Compound  Space group  Method  Second-order elastic constant C44 [GPa]  Voigt-Reuss-Hill Poisson ratio ν_VRH  vL (polycrystal) [km/s]  Transverse sound velocity vt of the polycrystalline aggregate [km/s]  Debye characteristic temperature from elastic data [K]
Ca2Li2SeTeF2  P4mm, #99  SevenNet-0 (machine-learned potential)  18.45  0.306  4.427  2.341  292.0
TaMo3N4  P-3m1, #164  MACE-MPA-0 (machine-learned potential)  167.6  0.305  7.929  4.197  643.9
BeHg2Zn2S5  R3m, #160  PET-MAD-S 1.6 (machine-learned potential)  22.64  0.338  4.248  2.102  255.1
LaIr2Ga2  I4/mmm, #139  MACE-MPA-0 (machine-learned potential)  46.47  0.310  3.829  2.008  249.6
TiCr2Mn  F-43m, #216  BEEF-vdW  62.61  0.324  6.873  3.507  506.9
InAl7As5Bi3  R3m, #160  PET-OMat-S+D3(BJ) (machine-learned potential)  25.05  0.287  4.304  2.350  260.9
InSbS2  P4/mmm  GGA-PBEsol  8.00  0.376  4.069  1.813  215.6
Zr6RuIn2  P-62m, #189  SevenNet-l3i5 (machine-learned potential)  23.08  0.437  3.862  1.290  155.4